First-principles data

Crystal & Theory & Remark & Result \\
\hline
gas-phase oxidative addition Ru(C2H5)Cp(CO) + CH3CH2I → Ru(C2H5)2CpI(CO) & PBE0-D3(BJ)//ωB97X-D3(BJ) & the same calculation in ωB97M-V missed its lab check on activation energies; backside and radical paths weren't searched & activation enthalpy at 298 K (from separated reactants, singlet path) 93.4 kJ/mol \\
gas-phase reaction ZnMe(NiPr2) → ZnMe(NHiPr) + propene & r2SCAN-D4//PBE0-D3(BJ) & not checked against measurements & activation enthalpy at 298 K (one step) 247.5 kJ/mol \\
gas-phase reaction GaMe2(NiPr2) → GaHMe2 + iPrN=CMe2 & CCSD(T)//PBE0-D3(BJ) & not checked against measurements & activation enthalpy at 298 K (one step) 137.8 kJ/mol \\
gas-phase reaction PH2(tBu) + HF → PH2F + isobutane & ωB97M-V//PBE0-D3(BJ) & not checked against measurements; the barrier from the reactants' complex may be much higher & activation enthalpy at 298 K (one step, from separated reactants) 257.4 kJ/mol; Gibbs energy of activation at 298 K and 1 bar (one step, from separated reactants) 298 kJ/mol; Gibbs energy of activation at 500 K and 1 bar (one step, from separated reactants) 327 kJ/mol; Gibbs energy of activation at 700 K and 1 bar (one step, from separated reactants) 356 kJ/mol \\